Task: estimate the PET-OMAD-S (machine-learned potential) result for hexagonal BiIn₂ (P6/mmm, no. 191) (remark: without LO-TO splitting).
Answer: ω_max(Γ) 107 1/cm

Q: What does SevenNet-0 (machine-learned potential) give for tetragonal ordered Sc₀.₅In₀.₅N (P4/mmm, no. 123) (+1% axial strain in the [001] direction) (remark: without LO-TO splitting)?
A: The ω_max(Γ) is 429 1/cm.